DFT results

## hexagonal NpAlGa (space group No. 191), +3.6% biaxial strain in the (0001) plane
PBEsol results
average volume per atom: 18.9 Å³ per atom

## tetragonal Ni5Ir (space group No. 123)
PBEsol results
formation enthalpy: 0.05 eV atom⁻¹

## monoclinic Ga3Al3Sb2PAs3 (space group No. 8), +3% uniaxial strain along [100]
PBEsol0 results
calculated band gap: 2.10 eV

## tetragonal Ru2Al3 (space group No. 139), -1.5% biaxial strain in the (001) plane, other dimensions held
PBEsol results
calculated band gap: 0.00 eV

## hexagonal MgNb2B6 (space group No. 191)
PET-MAD-S 1.6 (machine-learned potential) results
bulk modulus K: 188 GPa

## Na6CdSn2 (space group C2/m), at 6 GPa
r2SCAN results
calculated band gap: 0.00 eV

## L12 CrPd3 (space group No. 221), +1.6% biaxial strain in the (001) plane, other dimensions held
PBEsol results
density of states N(E) averaged over approximately E_F ± 0.4 eV: 1.190 states/eV per atom
largest local magnetic moment (spin contribution): 3.113 μ_B
energy difference ΔE with respect to the unstrained lattice: 8.725 meV per atom
mean in-plane normal stress in the tension-positive convention: 5.845 GPa

## monoclinic MgSnAs2 (space group No. 8)
PET-MAD-S 1.6 (machine-learned potential) results
shear modulus (VRH average): 20.41 GPa
VRH-averaged elastic modulus E: 53.54 GPa
ν_VRH: 0.311
speed of sound (longitudinal, polycrystalline): 4.135 km/s
transverse acoustic velocity v_T in polycrystalline form: 2.164 km/s
elastic Debye temperature θ_D: 237.6 K